| crystal | symmetry | system | method | remark | result |
|---|---|---|---|---|---|
| intermetallic Ag₄Zn₅ | - | thin film exposing the (100) face, approximately 8 Å thick, {110} in cubic notation, with magnesium replacing the outermost silver | r²SCAN | doubtful | DOS within ~0.2 eV of EF 0.320 states/eV per atom |
| Y4RhNi | C2/c | (010) surface, 13.1 Å film | r²SCAN | - | calculated band-gap energy 0.00 eV |
| Ta2RuNiSi2 | R3m | (11-20) surface, 10.2 Å film | HISS | - | EA 4.26 eV |
| cubic intermetallic Mo₆RhPb | Pm-3 | - | MS-PBEl | doubtful: it includes the strain energy of another functional's geometry | excess enthalpy over a mechanical mixture of Pm-3n Mo₃Rh and Pm-3n Mo₃Pb 18.43 meV per atom |
| Ba3CaMg2 | P4/mmm | - | r²SCAN | - | DOS within ~0.4 eV of EF 1.083 states/eV per atom |
| monoclinic Ta₂WS₅Se | Cm | Te_S (site 3 of 3), 1/20 substitution | optB88-vdW | - | DOS within ~0.4 eV of EF 0.536 states/eV per atom |
| Cu2Si | P4/nmm | - | r²SCAN | - | calculated band-gap energy 0.00 eV |
| rhombohedral sodium lithium gold bromide Na₃LiAu₄Br₈ | R-3m | - | PET-OMat-S (machine-learned potential) | - | bulk modulus B 12 GPa |
| hexagonal calcium palladium gallium germanide Ca₃Pd₂Ga₃Ge(10-10) surface | P-62m | film thickness 12.6 Å | HSE12 | - | workfunction 2.74 eV |
| Ga8P5As3 | R3m | neutral Ga-on-P antisite (site 2 of 5), 48-atom cell | r²SCAN | - | average outward movement of the atoms coordinating the defect site 0.063 Å; maximum host-atom displacement 0.093 Å |
| trigonal cesium vanadium molybdenum oxide CsVMo₂O₈ | P-3 | W_Mo, 1/6 substitution | HSE06 | doubtful: it includes the strain energy of another functional's geometry | substitution energy E_sub -0.47 eV |
| monoclinic intermetallic RhSn₄ | C2/m | neutral Va_Rh, supercell of 30 atoms | r²SCAN | - | DOS within ~0.4 eV of EF 0.406 states/eV per atom |
| paramelaconite (Cu₄O₃) | - | Cl_O (site 1 of 2), 1/12 substitution | r²SCAN | - | lattice constant a 5.926 Å; cell length c 9.998 Å; mean dopant–neighbour distance over the 4 closest atoms 2.158 Å; relative variation of the volume per atom 5.889 % |
| orthorhombic intermetallic CaYRhGa | Amm2 | - | r²SCAN | - | DOS within ~0.2 eV of EF 0.654 states/eV per atom; mean Fermi velocity ⟨vF⟩ 3.837 10⁵ m/s |
| orthorhombic intermetallic TiTaMo₄(010) surface | Cmmm | film thickness 19.1 Å | r²SCAN+SOC | - | DOS within ~0.2 eV of EF 0.994 states/eV per atom |
| monoclinic Ga₃Al₃AsSb₅ | Pm | neutral Va_Sb (site 5 of 5), 24-atom supercell, elemental reference states | MS-B86bl | doubtful: it includes the strain energy of another functional's geometry | formation enthalpy 3.16 eV |
| trigonal scandium silver indium oxide ScAg₂InO₄(10-10) surface | P-3m1 | film thickness 14.0 Å | HSE12s | - | ionisation energy 6.20 eV |
| O′3-type Na₃SbCo₂O₆(010) surface | - | film thickness 9.1 Å | HSE06 | - | calculated band-gap energy 3.10 eV |
| rhombohedral CdSbO₃ | R3 | - | PBEsol | - | static k value 34.5 |
| Ge2Si3C2 | Cm | neutral C-on-Ge antisite (site 1 of 4), 42-atom cell, from the pure elements | AM05 | doubtful: it includes the strain energy of another functional's geometry | formation enthalpy -1.25 eV |
| tetragonal scandium zirconium germanide ScZrGe(001) surface | P4/nmm | film thickness 22.5 Å | HSE06 | doubtful: it includes the strain energy of another functional's geometry | E_surf 1.00 J m-2 |
| TaTiVSnS8 | P2/m | - | r²SCAN | - | magnetization M 0.16 μ_B/atom |
| orthorhombic intermetallic YRh₂Bi₂ | Pmmn | - | r²SCAN | - | DOS within ~0.4 eV of EF 0.549 states/eV per atom |
| Pu2Ni2Sn | P4/mbm | - | PBEsol+SOC | not the ground state | magnetization M 1.83 μ_B/atom |